First-principles data

| crystal | symmetry | case | theory | remark | result |
|---|---|---|---|---|---|
| gaseous SiF2(NEtMe) | - | name: (ethylmethylamido)difluorosilicon | binary-encounter-Bethe (BEB) theory on Hartree-Fock orbitals with an ωB97M-V threshold | not checked against measurements | total ionization cross section at an incident electron energy of 70 eV 13.6 Å²; total ionization cross section at an incident electron energy of 100 eV 13.7 Å²; total ionization cross section at an incident electron energy of 200 eV 11.4 Å²; total ionization cross section at an incident electron energy of 500 eV 6.99 Å²; total ionization cross section at an incident electron energy of 1000 eV 4.31 Å² |
| alpha-AlF3 | R-3c | interstitial W | r²SCAN | this charge state isn't settled | nearest-neighbour W–F distance, charge state +5 1.93 Å; nearest-neighbour W–F distance, charge state +4 1.98 Å; nearest-neighbour W–F distance, charge state +3 2.08 Å; nearest-neighbour W–F distance, charge state +2 2.04 Å; nearest-neighbour W–F distance, charge state +1 2.12 Å; nearest-neighbour W–F distance, charge state 0 2.02 Å |
| Rh | Fm-3m | freestanding 1.06-nm-diameter nanowire oriented along the [111] direction, periodic cell of 42 atoms, current parallel to the wire, at 300 K | RPBE on rescaled r2SCAN geometries | not checked against measurements; functionals differ widely on its moments; the k-mesh may miscount a channel | Sharvin conductance 5.20 G₀; Sharvin conductance per unit cross section GSh/A 0.447 ×10¹⁵ S/m²; ballistic conductance per unit area normalised by its bulk value 0.207; conductivity normalised by its bulk value at the same constant τ 0.0338; relative contribution of the majority spin channel to the total ballistic conductance 50 % |
| the gas-phase ion-pair formation e⁻ + MoO2Cl(OH) → MoO2Cl⁺ + OH⁻ + e⁻ | - | - | PBE0-D3(BJ)//ωB97X-D3(BJ) | not checked against measurements | thermochemical threshold Eth(0 K) 12.28 eV |
| the gas-phase oxidative addition Co(CH2CHCH2)(CO)2 + H2O → CoH(CH2CHCH2)(OH)(CO)2 | - | - | PW6B95-D3(BJ)//ωB97X-D3(BJ) | the same calculation in ωB97M-V missed its lab check on activation energies | H(TS) − H(separated reactants) at 298 K on the singlet (S = 0) surface 158.0 kJ/mol |
| rutile GeO2 | - | V_O-V_Ge complex, charge -2, atom: O with 2 Ge at 1.74 to 1.76 Å, 2.0 Å from the defect | r2SCAN ΔSCF | such values missed their lab check | O 1s core-electron binding energy shift (ΔCEBE) relative to the pristine lattice -2.42 eV; O 1s initial-state CLS vs. defect-free bulk -2.62 eV; final-state term of the O 1s CLS (referenced to the defect-free bulk) 0.20 eV |
| Ru(0001) (clean surface) | - | reaction RuCp2 → C10H9Ru* + H* (by C-H scission; RuCp2 = bis(cyclopentadienyl)ruthenium) at a full inhibitor layer of 3-hexyne (bound by hexyne → C6H9* + ½ H2; 3.2 per nm²), cell footprint 1.57 nm² | r2SCAN+rVV10 | not checked against measurements; the inhibitors move aside, over an unknown barrier | ΔEr for forming the adsorbed products from the non-interacting reactants 1.37 eV |
| Zn + W system (two neutral atoms in free space) | - | lowest electronic state found, head-on collision, vs. center-of-mass energy | scalar-relativistic CCSD(T) | not checked against measurements; lacks spin-orbit coupling, which matters here | r_min at 1 eV 2.082 Å; r_min at 3 eV 1.913 Å; r_min at 30 eV 1.381 Å; r_min at 100 eV 1.102 Å |